Relaxed structures from a DFT study of interstitial Na at the threading screw (c-type) dislocation in AlN (P63mc)

They can include metastable forms and reference structures, such as a clean host or a free molecule. Learned potentials proposed many of the starting structures, and made any amorphous part.

The defect in the dipole's cell (Al336N336Na, charge +3), relaxed in r2SCAN:
673
Lattice="17.0646 -18.8737 2.4891 20.2065 18.8737 -2.4891 0 0 9.9566" pbc="T T T"
N 17.377 11.678 -1.352
N 26.646 11.682 -1.406
N 15.839 14.344 -1.383
N 20.457 11.702 -1.215
N 23.552 11.703 -1.233
N 18.907 14.415 -1.129
N 22.008 14.412 -1.065
Al 14.231 9.878 -1.037
Al 15.802 12.535 -0.856
Al 15.796 7.217 -0.828
Al 17.351 9.88 -0.776
Al 26.673 9.887 -0.849
N 20.462 17.119 -0.829
Al 25.1 7.216 -0.701
Al 20.449 9.896 -0.653
Al 23.556 9.903 -0.676
Al 25.123 12.586 -0.672
Al 18.892 7.193 -0.64
Al 21.994 7.206 -0.595
Al 18.903 12.588 -0.642
Al 22.011 12.594 -0.581
Al 17.353 15.282 -0.556
Al 17.336 4.503 -0.548
Al 23.541 4.521 -0.455
Al 20.435 4.506 -0.439
Al 20.465 15.286 -0.415
Al 18.888 1.811 -0.213
Al 21.989 1.818 -0.179
Al 25.107 1.843 -0.22
N 31.155 1.698 -0.129
Al 28.192 2.009 -0.08
N 4.922 4.52 -0.123
Al 1.821 0.895 0.066
Al 4.91 0.891 0.073
Al 35.991 0.897 0.105
N 7.985 4.626 0.083
Al 14.118 -0.926 0.203
Al 23.557 -0.857 0.164
Al 7.946 0.931 0.238
Al 32.848 0.901 0.198
N 9.338 2.082 0.166
N 32.798 4.463 0.215
Al 26.674 -0.783 0.375
N 29.93 0.892 0.416
N 9.6 7.218 0.391
Al 15.769 -3.582 0.5
Al 6.461 3.603 0.466
N 11.155 9.9 0.531
N 11.069 -4.507 0.604
Al 25.102 -3.566 0.563
N 11.16 4.511 0.578
N 29.798 -4.494 0.656
Al 11.064 1.498 0.67
N 12.708 7.208 0.749
Al 12.668 -3.532 0.828
N 29.666 4.421 0.768
Al 7.981 6.354 0.796
Al 26.637 -6.294 0.895
Al 29.897 -1.095 0.931
Al 31.31 3.528 0.946
Al 9.45 3.777 0.871
N 28.188 7.177 0.936
N 14.258 9.897 0.863
Al 28.194 -3.61 0.952
N 12.873 1.962 1.034
N 15.814 12.589 1.036
N 7.981 -4.486 1.056
N 31.505 -1.929 1.098
N 14.278 4.554 1.093
N 15.813 7.21 1.072
N 17.361 9.897 1.121
N 26.636 9.875 1.051
Al 11.134 -6.287 1.188
N 9.568 -1.732 1.216
N 26.576 4.531 1.233
Al 11.116 6.303 1.157
N 25.062 7.21 1.193
N 20.445 9.903 1.248
N 23.534 9.908 1.223
N 25.094 12.599 1.23
Al 9.577 -8.992 1.342
Al 29.739 -6.314 1.254
N 4.904 -4.471 1.341
Al 29.776 6.266 1.33
N 18.894 7.185 1.259
N 21.982 7.195 1.306
Al 12.672 8.99 1.305
N 18.904 12.615 1.257
N 21.997 12.612 1.319
N 17.354 15.321 1.338
N 17.338 4.474 1.351
N 23.518 4.491 1.444
Al 14.231 11.671 1.448
Al 9.57 -3.614 1.508
N 6.436 -1.771 1.518
N 20.428 4.479 1.461
Al 28.225 8.987 1.5
N 20.454 15.313 1.483
Al 8.022 -6.296 1.56
Al 31.318 -3.71 1.585
N 34.432 -1.727 1.561
N 15.763 1.746 1.584
Al 12.699 3.679 1.554
Al 14.232 6.339 1.57
Al 15.789 8.997 1.611
N 3.358 -1.763 1.651
N 18.868 1.77 1.687
N 21.956 1.777 1.72
N 24.99 1.779 1.675
N 27.869 1.885 1.745
Al 26.63 6.354 1.71
Al 25.095 9.01 1.747
Al 17.354 11.674 1.727
Al 26.657 11.659 1.677
Al 15.807 14.348 1.704
Al 17.328 6.294 1.816
Al 18.894 8.987 1.798
Al 21.995 9.003 1.848
Al 23.556 11.697 1.846
Al 6.476 -3.604 1.911
Al 15.762 3.603 1.917
Al 28.112 3.756 1.859
Al 20.432 6.3 1.932
Al 23.534 6.318 1.907
Al 20.452 11.693 1.863
Al 18.901 14.385 1.948
N 17.307 -0.932 2
N 20.438 -0.92 2.004
N 1.806 0.934 1.966
N 4.908 0.937 1.978
N 35.955 0.946 1.999
Al 22.011 14.387 2.013
Al 3.368 -3.593 2.063
N 14.096 -0.98 2.122
N 23.569 -0.922 2.061
N 7.951 0.945 2.102
N 32.744 1.031 2.109
Al 18.866 3.603 2.092
Al 21.966 3.613 2.132
Al 25.063 3.634 2.055
Al 7.894 -0.883 2.212
N 26.676 -0.933 2.229
Al 32.913 -0.851 2.22
Al 10.679 -0.717 2.201
Al 14.126 0.943 2.191
N 18.875 -14.363 2.315
N 18.88 -3.608 2.27
N 22.003 -3.603 2.295
Al 4.907 -0.903 2.321
Al 35.999 -0.892 2.347
Al 29.284 0.841 2.291
Al 17.3 0.908 2.347
Al 20.467 17.074 2.252
N 15.743 -14.37 2.409
N 20.438 -6.285 2.445
N 15.755 -3.621 2.395
Al 1.821 -0.898 2.353
Al 20.4 0.914 2.397
Al 23.468 0.926 2.424
N 10.98 1.002 2.435
N 6.478 3.629 2.372
N 17.316 -11.683 2.508
N 20.433 -11.666 2.475
N 18.878 -8.982 2.518
N 17.321 -6.299 2.496
N 23.557 -6.279 2.545
N 25.118 -3.598 2.456
Al 26.422 0.925 2.457
N 23.53 -11.629 2.594
N 15.763 -9.007 2.635
N 21.989 -8.961 2.55
N 14.189 -11.694 2.696
N 25.109 -8.97 2.729
N 14.208 -6.345 2.696
N 12.639 -3.686 2.733
Al 15.737 -1.77 2.733
Al 18.864 -1.781 2.678
Al 21.976 -1.78 2.706
N 29.688 -0.948 2.732
Al 3.369 1.794 2.655
N 9.554 3.703 2.729
N 8.026 6.336 2.696
Al 20.433 -15.283 2.838
N 26.666 -6.287 2.788
N 28.205 -3.6 2.839
Al 25.085 -1.779 2.847
Al 6.444 1.793 2.76
Al 34.426 1.809 2.752
N 31.295 3.681 2.831
Al 17.332 -15.279 2.856
N 12.637 -9.005 2.898
Al 20.428 -4.473 2.925
Al 14.227 -15.281 3.031
Al 18.885 -12.585 3.022
N 11.065 -11.708 3.027
Al 17.326 -4.479 2.974
Al 23.53 -4.474 3.021
Al 9.493 1.856 3.031
Al 4.917 4.495 2.953
Al 15.782 -12.587 3.131
Al 21.977 -12.576 3.068
Al 17.337 -9.892 3.143
Al 20.432 -9.877 3.103
Al 18.883 -7.179 3.074
Al 21.978 -7.168 3.102
N 11.085 -6.309 3.088
N 29.776 -6.283 3.149
N 11.157 6.283 3.058
Al 23.519 -9.859 3.216
N 9.535 -9 3.239
Al 15.79 -7.206 3.197
Al 14.242 -4.542 3.181
Al 28.183 -1.791 3.234
Al 7.98 4.528 3.215
N 29.74 6.294 3.23
N 12.707 8.974 3.205
Al 14.23 -9.894 3.331
Al 25.076 -7.183 3.273
Al 26.615 -4.496 3.278
Al 12.726 -1.963 3.32
Al 32.913 4.548 3.267
N 14.261 11.666 3.347
Al 12.67 -12.594 3.393
N 9.428 -3.724 3.378
N 31.332 -3.6 3.446
Al 31.389 1.976 3.42
N 28.192 8.986 3.4
Al 26.631 -9.876 3.466
Al 12.679 -7.206 3.485
N 7.96 -6.331 3.46
N 12.665 3.522 3.45
N 14.248 6.272 3.464
Al 9.564 7.191 3.462
N 15.809 8.975 3.509
Al 11.122 -9.903 3.644
Al 28.185 -7.196 3.575
N 26.593 6.358 3.608
N 25.075 9.011 3.647
Al 11.119 9.873 3.612
N 17.375 11.669 3.623
N 26.636 11.673 3.578
N 15.839 14.337 3.595
Al 11.102 -4.515 3.669
Al 29.727 -4.524 3.737
N 28.079 3.814 3.688
Al 11.072 4.496 3.677
N 17.347 6.269 3.715
N 18.908 8.976 3.697
N 21.994 8.995 3.749
N 23.546 11.711 3.747
Al 9.57 -7.209 3.849
N 6.433 -3.572 3.821
N 10.968 -1.37 3.8
N 15.782 3.561 3.807
N 20.441 6.278 3.831
N 23.528 6.293 3.808
Al 12.659 7.182 3.84
N 20.455 11.7 3.764
N 29.62 1.428 3.918
Al 29.78 4.547 3.871
Al 14.225 9.864 3.942
N 18.906 14.406 3.853
N 22.008 14.414 3.915
N 3.343 -3.566 3.963
N 18.88 3.575 3.99
N 21.975 3.582 4.031
N 25.069 3.597 3.962
Al 28.217 7.214 4.005
Al 31.284 -1.843 4.084
N 7.911 -0.862 4.061
N 32.856 -0.833 4.093
N 14.114 0.864 4.104
Al 14.189 4.48 4.147
Al 15.771 7.183 4.149
Al 26.662 9.887 4.133
Al 15.799 12.529 4.099
N 20.462 17.113 4.15
Al 7.972 -4.591 4.172
Al 9.292 -2.053 4.2
N 4.889 -0.869 4.221
N 35.97 -0.866 4.24
N 17.301 0.876 4.239
Al 17.343 9.869 4.198
N 1.804 -0.869 4.252
N 20.416 0.885 4.295
N 23.502 0.894 4.323
N 26.522 0.882 4.302
Al 12.43 1.754 4.25
Al 18.878 7.188 4.336
Al 25.074 7.248 4.283
Al 20.443 9.895 4.325
Al 23.546 9.914 4.304
Al 18.9 12.581 4.334
Al 25.121 12.591 4.307
Al 4.908 -4.495 4.42
Al 27.939 2.08 4.371
Al 17.302 4.492 4.427
Al 26.577 4.647 4.364
Al 21.98 7.21 4.384
Al 22.007 12.597 4.398
Al 17.345 15.264 4.412
Al 20.414 4.507 4.538
Al 23.513 4.529 4.517
N 15.805 -1.826 4.629
N 18.895 -1.807 4.577
N 22.008 -1.8 4.604
Al 34.402 -1.802 4.633
N 3.396 1.821 4.555
Al 15.692 1.8 4.603
N 34.491 1.851 4.634
Al 20.463 15.284 4.562
N 20.433 -15.251 4.738
Al 3.36 -1.801 4.736
Al 6.441 -1.802 4.655
N 6.53 1.818 4.662
N 17.32 -15.246 4.754
N 20.452 -4.487 4.826
N 25.148 -1.788 4.752
Al 18.841 1.811 4.759
Al 21.942 1.828 4.807
Al 25.014 1.859 4.804
N 14.204 -15.23 4.919
N 18.884 -12.566 4.922
N 17.337 -4.504 4.873
N 23.575 -4.48 4.925
N 9.712 1.863 4.888
N 4.949 4.511 4.856
N 15.768 -12.563 5.029
N 21.992 -12.558 4.969
N 17.335 -9.888 5.042
N 20.444 -9.87 5.004
N 18.892 -7.185 4.974
N 22.005 -7.171 5.003
Al 1.846 0.896 5.044
N 23.549 -9.861 5.115
N 15.792 -7.227 5.096
N 14.269 -4.618 5.077
Al 17.339 -0.882 5.073
Al 20.429 -0.877 5.079
Al 23.526 -0.86 5.127
Al 4.951 0.888 5.063
Al 36.038 0.902 5.066
N 8.065 4.524 5.105
Al 17.338 -17.072 5.154
N 14.212 -9.879 5.229
N 25.113 -7.187 5.172
N 26.677 -4.503 5.176
N 12.912 -2.08 5.154
N 28.301 -1.783 5.169
Al 14.301 -0.928 5.228
Al 8.141 0.926 5.166
N 31.631 2.111 5.237
N 32.925 4.628 5.16
N 12.654 -12.541 5.281
Al 18.886 -3.575 5.349
Al 26.644 -0.816 5.306
Al 33.033 0.957 5.26
Al 18.89 -14.381 5.394
N 26.666 -9.881 5.364
N 12.65 -7.21 5.387
Al 21.986 -3.569 5.374
N 9.614 7.203 5.36
Al 15.794 -14.375 5.491
N 11.092 -9.893 5.543
N 28.225 -7.204 5.474
Al 20.435 -6.27 5.524
Al 15.79 -3.596 5.461
Al 25.092 -3.568 5.532
Al 6.487 3.586 5.462
N 11.159 9.887 5.511
Al 17.344 -11.685 5.587
Al 20.435 -11.677 5.553
Al 18.888 -8.978 5.596
Al 21.981 -8.967 5.631
Al 17.341 -6.284 5.57
Al 23.536 -6.272 5.622
N 11.088 -4.507 5.569
N 29.777 -4.538 5.628
N 11.181 4.504 5.57
Al 23.518 -11.663 5.682
Al 15.8 -8.999 5.714
Al 11.183 -1.503 5.653
Al 29.928 1.496 5.709
N 12.705 7.191 5.736
Al 14.244 -11.667 5.77
Al 25.08 -8.986 5.807
N 9.538 -7.205 5.75
Al 14.27 -6.349 5.789
Al 9.584 3.529 5.795
N 29.777 4.505 5.759
Al 8.021 6.297 5.768
N 14.256 9.88 5.84
Al 26.631 -6.309 5.853
Al 12.799 -3.776 5.863
Al 28.181 -3.625 5.869
N 28.196 7.197 5.908
Al 12.683 -8.993 5.975
N 9.373 -1.961 6.012
N 31.316 -1.941 6.007
Al 31.489 3.785 5.981
N 14.264 4.482 6.029
N 15.806 7.186 6.045
N 26.647 9.899 6.033
N 15.827 12.537 5.999
Al 11.134 -11.671 6.109
N 7.967 -4.551 6.077
Al 11.114 6.28 6.149
N 17.363 9.877 6.097
Al 11.131 -6.302 6.153
Al 29.731 -6.329 6.236
Al 29.752 -1.092 6.153
N 12.675 1.729 6.197
N 28.145 1.911 6.243
N 18.897 7.181 6.237
N 25.08 7.213 6.183
N 20.447 9.902 6.226
N 23.541 9.912 6.204
N 18.905 12.608 6.237
N 25.105 12.611 6.206
Al 9.578 -8.988 6.318
N 4.902 -4.464 6.32
N 17.339 4.477 6.329
N 26.618 4.545 6.258
Al 29.792 6.312 6.314
N 21.987 7.197 6.284
Al 12.673 8.974 6.286
N 22.002 12.613 6.298
N 17.348 15.315 6.331
N 20.436 4.481 6.439
N 23.531 4.494 6.417
Al 14.232 11.65 6.424
Al 9.546 -3.678 6.538
Al 31.305 -3.709 6.468
N 34.4 -1.773 6.528
N 15.811 1.774 6.507
Al 12.677 3.609 6.482
Al 14.226 6.291 6.523
Al 28.232 9.003 6.478
N 20.46 15.314 6.462
Al 8.014 -6.336 6.562
N 3.37 -1.759 6.637
N 6.482 -1.741 6.551
Al 15.787 8.978 6.584
N 18.887 1.775 6.659
N 21.987 1.788 6.705
N 25.094 1.804 6.696
Al 28.207 3.68 6.709
Al 26.658 6.361 6.71
Al 25.107 9.02 6.729
Al 17.366 11.646 6.707
Al 26.68 11.694 6.655
Al 15.855 14.245 6.682
Al 17.33 6.293 6.794
Al 18.899 8.98 6.777
Al 22 9.004 6.827
Al 20.458 11.691 6.842
Al 23.567 11.703 6.824
Al 6.481 -3.597 6.89
N 1.84 0.934 6.944
Al 15.769 3.606 6.895
Al 20.437 6.301 6.911
Al 23.542 6.322 6.884
Al 18.916 14.377 6.93
N 17.357 -17.045 7.048
Al 3.37 -3.589 7.045
N 17.345 -0.929 6.979
N 20.444 -0.914 6.981
N 23.533 -0.891 7.024
N 4.955 0.939 6.957
N 36.025 0.941 6.965
Al 25.088 3.663 7.043
Al 22.023 14.389 6.991
N 14.299 -0.944 7.093
Al 32.842 -0.922 7.136
N 30.315 0.343 7.061
N 33.048 0.898 7.1
N 8.163 0.984 7.087
Al 18.875 3.606 7.067
Al 21.979 3.622 7.115
Al 8.117 -0.939 7.16
N 26.674 -0.862 7.217
Al 11.574 0.706 7.184
Al 14.355 0.883 7.2
Al 20.497 17.079 7.226
N 18.895 -14.362 7.294
N 18.893 -3.606 7.251
N 22.011 -3.592 7.276
Al 1.828 -0.898 7.33
Al 4.941 -0.9 7.304
Al 35.985 -0.896 7.293
Al 17.339 0.912 7.321
Al 26.702 1.088 7.336
N 15.785 -14.352 7.389
N 20.447 -6.285 7.424
N 15.777 -3.622 7.368
N 25.143 -3.564 7.445
N 11.266 -1.01 7.422
Al 20.426 0.92 7.373
Al 23.527 0.949 7.397
N 6.501 3.628 7.357
N 17.334 -11.674 7.487
N 20.447 -11.669 7.455
N 18.888 -8.981 7.497
N 22 -8.969 7.531
N 17.333 -6.299 7.472
N 23.566 -6.275 7.525
N 23.554 -11.663 7.579
N 15.778 -8.99 7.615
Al 3.398 1.794 7.63
N 14.227 -11.641 7.671
N 25.109 -8.988 7.706
N 14.226 -6.329 7.69
N 12.696 -3.703 7.722
Al 18.884 -1.778 7.662
Al 21.97 -1.767 7.688
Al 6.518 1.776 7.695
N 9.613 3.686 7.7
N 8.042 6.349 7.659
Al 17.355 -15.278 7.837
Al 20.452 -15.285 7.816
N 26.66 -6.338 7.754
N 28.207 -3.686 7.765
Al 15.807 -1.787 7.756
Al 25.012 -1.716 7.78
Al 34.519 1.784 7.757
N 31.334 3.528 7.834
N 12.647 -8.986 7.876
Al 17.34 -4.483 7.949
Al 20.436 -4.473 7.904
Al 31.45 1.627 7.883
Al 4.93 4.49 7.935
Al 14.264 -15.254 7.993
Al 18.896 -12.584 8.002
N 11.092 -11.668 8.014
Al 23.534 -4.465 7.999
Al 12.755 -1.857 8.026
N 11.163 6.307 8.049
Al 15.798 -12.571 8.106
Al 21.99 -12.586 8.051
Al 17.346 -9.886 8.123
Al 20.439 -9.88 8.083
Al 18.89 -7.179 8.052
Al 21.985 -7.171 8.08
N 11.09 -6.282 8.054
N 29.779 -6.288 8.139
Al 8.01 4.544 8.144
Al 23.528 -9.882 8.195
N 9.541 -8.975 8.22
Al 15.803 -7.197 8.185
Al 26.588 -4.588 8.244
Al 14.271 -4.525 8.209
N 29.739 6.229 8.216
N 12.711 8.993 8.184
Al 14.245 -9.866 8.313
Al 25.068 -7.208 8.255
Al 27.605 -2.101 8.28
Al 9.526 1.963 8.289
Al 32.909 4.461 8.279
N 14.268 11.68 8.322
Al 12.721 -12.517 8.383
Al 26.634 -9.893 8.443
N 31.375 -3.644 8.385
N 9.58 -3.523 8.435
N 12.823 3.723 8.352
N 14.289 6.33 8.424
Al 9.567 7.201 8.446
N 28.198 8.966 8.378
Al 12.684 -7.19 8.459
N 8 -6.272 8.457
N 15.82 8.997 8.484
Al 11.13 -9.876 8.626
Al 28.19 -7.213 8.559
Na 28.899 0.077 8.556
N 28.18 3.497 8.633
Al 11.147 4.513 8.636
N 26.64 6.289 8.601
N 25.092 8.993 8.625
Al 11.121 9.883 8.591
Al 11.174 -4.498 8.667
Al 29.749 -4.526 8.721
N 17.361 6.279 8.696
N 18.913 8.98 8.677
N 22 8.992 8.727
Al 9.587 -7.185 8.841
N 6.463 -3.557 8.781
N 11.284 1.37 8.777
N 15.817 3.575 8.805
Al 29.808 4.445 8.811
N 20.453 6.278 8.81
N 23.542 6.284 8.782
Al 12.678 7.202 8.807
N 3.36 -3.564 8.944
N 25.091 3.586 8.934
N 32.964 -0.857 9.038
N 14.343 0.864 9.047
N 18.905 3.574 8.966
N 21.999 3.579 9.013
Al 28.235 7.19 8.995
Al 8.053 -4.481 9.13
N 8.127 -0.858 9.074
Al 14.275 4.591 9.147
Al 9.798 -1.758 9.227
N 1.83 -0.868 9.229
N 4.944 -0.868 9.197
N 36.018 -0.851 9.196
N 17.366 0.876 9.22
Al 12.958 2.053 9.179
Al 31.833 -2.175 9.327
N 20.455 0.882 9.271
N 23.571 0.883 9.286
N 26.77 0.942 9.284
Al 26.662 4.534 9.298
Al 4.937 -4.483 9.395
N 3.362 1.823 9.529
Al 6.548 -1.795 9.571
N 18.884 -1.804 9.563
N 22.03 -1.793 9.589
Al 34.509 -1.786 9.618
N 6.449 1.834 9.59
Al 15.808 1.806 9.646
N 17.334 -15.25 9.737
N 20.448 -15.25 9.716
Al 3.397 -1.797 9.706
N 15.735 -1.811 9.658
N 25.218 -1.772 9.683
N 34.383 1.817 9.663
N 20.45 -4.482 9.804
N 14.223 -15.259 9.895
N 18.886 -12.563 9.901
N 17.317 -4.497 9.852
N 23.585 -4.469 9.896
N 12.55 -1.862 9.883
N 15.767 -12.567 10.006
N 21.999 -12.56 9.95
N 17.327 -9.88 10.023
N 20.443 -9.868 9.983
N 18.885 -7.18 9.954
N 22.006 -7.165 9.98
N 28.327 -1.765 9.963
Al 17.368 -17.079 10.132
N 23.551 -9.856 10.092
N 15.767 -7.202 10.083
N 14.192 -4.521 10.1
N 26.702 -4.482 10.14
Al 17.312 -0.881 10.063
Al 20.434 -0.877 10.062
N 14.203 -9.89 10.214
N 25.119 -7.175 10.153
N 12.649 -12.6 10.285
N 26.668 -9.873 10.343
Al 18.877 -3.575 10.328
Al 18.898 -14.38 10.372
N 12.636 -7.208 10.358
Al 21.989 -3.568 10.354
Al 15.796 -14.38 10.462
Al 20.437 -11.676 10.532
N 11.088 -9.913 10.526
N 28.227 -7.189 10.455
Al 20.432 -6.267 10.502
Al 17.34 -11.683 10.564
Al 18.885 -8.975 10.575
Al 21.981 -8.964 10.607
Al 17.33 -6.277 10.554
Al 23.537 -6.267 10.603
Al 23.526 -11.66 10.652
Al 15.785 -8.99 10.695
N 9.542 -7.202 10.738
Al 14.236 -11.688 10.756
Al 25.082 -8.978 10.787
Al 14.228 -6.299 10.762
Al 12.676 -8.993 10.955
Al 11.127 -11.702 11.088
N 17.315 -17.05 12.035
